DFT results

We ran vdW-DF3-opt2 on VSn (I4/mmm) and found that its density of states N(E) averaged over approximately E_F ± 0.2 eV is 0.756 states/eV per atom, its Fermi velocity averaged over the Fermi surface is 3.050 10⁵ m/s and its relative energy E_rel (reference: P6/mmm structure) is 13.24 meV/atom.

We ran DFT-r2SCAN on ZrPt2S2Te4 (P3m1) (at 1.5 GPa) and found that its density of states N(E) averaged over approximately E_F ± 0.2 eV is 0.382 states/eV per atom.

When rutile tantalum dioxide (P42/mnm, no. 136) is calculated with DFT-r2SCAN, the density of states N(E) averaged over approximately E_F ± 0.2 eV is 0.374 states/eV per atom.

When cubic Ca3AlN (Pm-3m, no. 221) is calculated with DFT-r2SCAN, the density of states N(E) averaged over approximately E_F ± 0.2 eV is 0.635 states/eV per atom, the isotropically averaged Drude plasma energy is 3.733 eV and the direction-averaged ρλ is 16.44 10⁻¹⁶ Ω m².

We ran DFT (LDA) on hexagonal TiPdGe (P-6m2, no. 187) and found that its density of states N(E) averaged over approximately E_F ± 0.2 eV is 0.598 states/eV per atom, its Fermi velocity averaged over the Fermi surface is 3.283 10⁵ m/s, its isotropically averaged Drude plasma energy is 3.611 eV, its in-plane Drude plasma frequency is 2.548 eV, its c-axis Drude plasma frequency is 5.112 eV and its direction-averaged ρλ is 16.26 10⁻¹⁶ Ω m².

When orthorhombic Ti4Co3Cu (Pmmm, no. 47) is calculated with vdW-DF2, the density of states N(E) averaged over approximately E_F ± 0.2 eV is 0.996 states/eV per atom, the spin polarisation in the vicinity of the Fermi level is 34.87 % and the maximum local spin moment is 0.826 μ_B.

When orthorhombic IrNi (Pmmn, no. 59) is calculated with DFT (LDA), the density of states N(E) averaged over approximately E_F ± 0.2 eV is 1.219 states/eV per atom and the Fermi velocity averaged over the Fermi surface is 2.884 10⁵ m/s.

When cubic MgZrIrCu (F-43m, no. 216) is calculated with DFT-PBEsol, the density of states N(E) averaged over approximately E_F ± 0.2 eV is 0.658 states/eV per atom, the Fermi velocity averaged over the Fermi surface is 4.127 10⁵ m/s, the Voigt–Reuss–Hill shear modulus is 46.85 GPa, the E_Hill is 127.2 GPa, the C11 is 180.7 GPa and the C12 is 132.4 GPa.

We ran r2SCAN+D3(BJ) on trigonal VMoSe3Te (P3m1, no. 156) (on the lattice of TaMoSe3Te) and found that its density of states N(E) averaged over approximately E_F ± 0.2 eV is 0.147 states/eV per atom, its spin polarisation in the vicinity of the Fermi level is 55.44 % and its maximum local spin moment is 1.228 μ_B.

We ran optB86b-vdW on hexagonal BaPtTe (P-6m2, no. 187) and found that its density of states N(E) averaged over approximately E_F ± 0.2 eV is 0.119 states/eV per atom.

When orthorhombic BaPtAu4 (Cmmm, no. 65) (at 1 GPa) is calculated with DFT-PBEsol, the density of states N(E) averaged over approximately E_F ± 0.2 eV is 0.284 states/eV per atom.

When tetragonal SrAlSi (P4/nmm, no. 129) is calculated with DFT-HSE06, the density of states N(E) averaged over approximately E_F ± 0.2 eV is 0.594 states/eV per atom.

When Y2PSb (P4/mmm) is calculated with DFT-r2SCAN, the density of states N(E) averaged over approximately E_F ± 0.2 eV is 0.078 states/eV per atom.

We ran DFT-HSE06 on trigonal dimolybdenum carbide (P-3m1, no. 164) and found that its density of states N(E) averaged over approximately E_F ± 0.2 eV is 0.380 states/eV per atom and its Fermi velocity averaged over the Fermi surface is 7.715 10⁵ m/s.

When rhombohedral BaCaCuGa (R3m, no. 160) is calculated with DFT-PBEsol, the density of states N(E) averaged over approximately E_F ± 0.2 eV is 0.720 states/eV per atom, the Fermi velocity averaged over the Fermi surface is 3.244 10⁵ m/s, the isotropically averaged Drude plasma energy is 2.895 eV, the in-plane Drude plasma frequency is 2.980 eV, the c-axis Drude plasma frequency is 2.716 eV and the direction-averaged ρλ is 24.80 10⁻¹⁶ Ω m².

We ran LDA+SOC on hexagonal Ti3Ir2Ga3 (P-62m, no. 189) and found that its density of states N(E) averaged over approximately E_F ± 0.2 eV is 0.455 states/eV per atom.

When La2Ni2GeSi (P-6m2) is calculated with r2SCAN+SOC, the density of states N(E) averaged over approximately E_F ± 0.2 eV is 0.960 states/eV per atom.

When tetragonal Ta2AuZn (P4/mmm, no. 123) is calculated with DFT-HSE06, the density of states N(E) averaged over approximately E_F ± 0.2 eV is 0.431 states/eV per atom, the Fermi velocity averaged over the Fermi surface is 7.213 10⁵ m/s, the Voigt–Reuss–Hill shear modulus is 78.91 GPa, the E_Hill is 206.8 GPa, the C11 is 313.7 GPa and the C12 is 87.35 GPa.

We ran DFT-PBEsol on YZn2Ge2 (P-3m1) and found that its density of states N(E) averaged over approximately E_F ± 0.2 eV is 0.382 states/eV per atom, its isotropically averaged Drude plasma energy is 5.342 eV, its in-plane Drude plasma frequency is 5.183 eV, its c-axis Drude plasma frequency is 5.647 eV, its direction-averaged ρλ is 13.69 10⁻¹⁶ Ω m² and its basal-plane resistivity scaling figure of merit (ρ_0λ) is 14.26 10⁻¹⁶ Ω m².

We ran DFT-r2SCAN on SrRhP (P-6m2) and found that its density of states N(E) averaged over approximately E_F ± 0.2 eV is 0.837 states/eV per atom.

When As3AlN3P (P3m1) is calculated with SOGGA, the density of states N(E) averaged over approximately E_F ± 0.2 eV is 0.267 states/eV per atom.

When orthorhombic palladium diantimonide (Pnnm, no. 58) (+2.4% uniaxial strain along [010]) is calculated with SCAN, the density of states N(E) averaged over approximately E_F ± 0.2 eV is 0.371 states/eV per atom, the elastic strain energy is 6.099 meV/atom and the σ (uniaxial, tension positive) is 3.314 GPa.

We ran DFT-PBEsol on orthorhombic Mg2Rh3In (Cmmm, no. 65) (-0.75% uniaxial strain along [100]) and found that its density of states N(E) averaged over approximately E_F ± 0.2 eV is 0.405 states/eV per atom, its elastic strain energy is 0.516 meV/atom and its σ (uniaxial, tension positive) is -1.481 GPa.

When Fe3Ag3O4 (R-3m) (on the lattice of Ag3Au3O4) is calculated with DFT-PBEsol, the density of states N(E) averaged over approximately E_F ± 0.2 eV is 0.743 states/eV per atom, the spin polarisation in the vicinity of the Fermi level is -97.80 % and the maximum local spin moment is 3.038 μ_B.